Computed values

bare Rh(111), C atom (bonded to 3 H and C; one of 3 alike) of intact adsorbed tBuOH, coverage 1.01 per nm² | r²SCAN ΔSCF on r²SCAN+rVV10 geometries (remark: not checked against measurements) | core-level C 1s binding-energy shift (relative to C bonded to 3 H and C in gaseous tBuOH, after adding the adsorbate-free surface's work function): -0.80 eV | initial-state part of the C 1s shift (relative to C bonded to 3 H and C in gaseous tBuOH, after adding the adsorbate-free surface's work function): 1.39 eV | final-state (screening) part of the C 1s shift (relative to C bonded to 3 H and C in gaseous tBuOH, after adding the adsorbate-free surface's work function): -2.19 eV
NiAl (Pm3̄m), random distribution of Ti on the Al sublattice, 6.1 defects per 100 lattice sites, i.e. 12% of the Al sublattice | GGA-PBEsol | root-mean-square displacement of atoms from their ideal lattice positions: 0.02 Å | maximum principal strain across cells, referenced to the volume-matched perfect crystal, with an uncertainty of up to 2 percentage points: 0.2 %
(111) face of β-PbF₂, ligand transfer F* + Si(CH3)4 → CH3* + SiF(CH3)3, which hands CH3 to a top Pb atom (originally bonded to 7 F), 1.35 nm² supercell | ωB97M-V//r²SCAN+rVV10 (remark: r2SCAN+rVV10 missed its lab check on barriers; a lower path may exist; a surface atom is also pulled from its site) | Ea from the adsorbed state: 1.87 eV | ETS relative to the separated reactants: 1.44 eV | overall barrier height with desorption, max(Ej − Ei) for state j after state i: 1.87 eV
bare zinc-blende ZnS(110), recoil ejection of Zn from the surface, kick along the outward normal to the Zn atom, which has 3 Zn-S bonds to the surface and lies 0.56 Å below the highest atom, 1.22 nm² cell at 0 K, one trajectory after a recoil of 7.413 eV | r²SCAN molecular dynamics | height of the Zn atom above its initial position at 125.52 fs: 3.52 Å | height of the Zn atom above its initial position at 180.72 fs: 4.03 Å
gas-phase ligand-exchange reaction W(CH₃)Cl₄ + Al(CH₃)₃ → W(CH₃)₂Cl₃ + Al(CH₃)₂Cl | ωB97X-D3(BJ) | entropy change of the reaction at 298 K and 1 bar: 2.3 J/(mol K) | zero-point energy difference (products minus reactants): 4.2 kJ mol⁻¹
the transition state of the gas-phase protolysis SiH(N(CH3)2)3 + HBr → SiBr(N(CH3)2)3 + H2, singlet path | ωB97X-D3(BJ) | imaginary frequency magnitude: 435 1/cm | additional inter-reactant Si–H bond distance: 2.04 Å | Si-H MBO (additional reactant–reactant bond): 0.17 | total Hirshfeld charge of the reactant 1 fragment: 0.41 e
Cl at the coincidence interface of Mo(110) with β-Si3N4(0001), substituting for Mo 0.6 Å from the interface plane, one solute atom per 1.05 nm², matched at 15:2 surface cells, rotated by 19.5°, Si3N4 strained by 3.6% and 1.5% | r²SCAN (remark: not checked against measurements; an idealized interface, with no sites tried inside the Si3N4; a lower structure may exist; a lower, rearranged form isn't counted; the solute relaxes over 1 Å off that site) | energy change on moving the solute from a substitutional site in bulk Mo to the segregation site: -2.39 eV
rearranged form of amorphous HfO2 with F, then modified (O replaced by 2 F: 1.7 per nm²), recoil ejection of HfF from the surface, outward-normal kick to HfF (1× Hf-O, 6× Hf-F surface bonds, Hf at −1.76 Å relative to the highest atom), 1.19 nm² cell area, 0 K, one trajectory, 16.27 eV recoil, fragment comprising the kicked atoms and ligands that remained bound to them, less any that dissociated | r²SCAN molecular dynamics (remark: may be off, as the trajectory didn't conserve energy well; a learned potential made the glass) | KE_⊥ of the departing fragment at 143.41 fs: 3.91 eV | KE_⊥ of the departing fragment at 166.9 fs: 4.59 eV | KE_⊥ of the departing fragment at 193.82 fs: 4.09 eV